Within r2SCAN with a full core hole, an O atom (neighbours Ga at 1.92 Å (which has 4 O), Zn at 2.08 Å (4 O), Zn at 2.08 Å (4 O), In at 2.18 Å (5 O)) in amorphous InGaZnO4 (defect-free, quenched sample 4, 1 eV broadening, energy scale calibrated to ZnO's measured peak) (remark: such values missed their lab check; a learned potential made the glass) is found to have an O K-edge absorption threshold (taken at a cross-section of 0.25 Mb) of 532.25 eV, an E_centroid (O K-edge XAS, 528–548 eV) of 538.46 eV, a position of the 1st of 4 absorption peaks at the O K edge of 535.3 eV, an E_peak (O K-edge XAS, 2nd of 4 peaks) of 536.8 eV, an O K-edge XANES peak position (peak 3 of 4) of 542.3 eV and an E_peak (O K-edge XAS, peak 4 of 4) of 545.1 eV.